hexagonal MoP (biaxially strained by +1% in the (11-20) plane) was studied in HSE06, where its near-Fermi-level density of states (DOS, window half-width ≈ 0.2 eV) equals 0.290 states/eV per atom, its mean Fermi velocity ⟨v<sub>F</sub>⟩ equals 7.842 10⁵ m/s, its total energy per atom referenced to zero strain equals 4.689 meV per atom and its average in-plane normal stress (+ tensile, − compressive) equals 5.287 GPa.
Within HSE06, Sc2CoIn (space group P4/mmm) (-0.5% biaxial strain in the (100) plane) is found to have a net spin moment of 0.28 μB/atom.
Within PET-MAD-S 1.6 (machine-learned potential), Al<sub>6</sub>GaN<sub>3</sub>P<sub>4</sub> (space group R3m) is found to have an enthalpy of formation of -0.66 eV per atom.
Within OFR2, VTaCSe2 (space group P3m1) (+1.5% biaxial strain in the (11-20) plane) is found to have a near-Fermi-level density of states (DOS, window half-width ≈ 0.2 eV) of 0.240 states/eV per atom.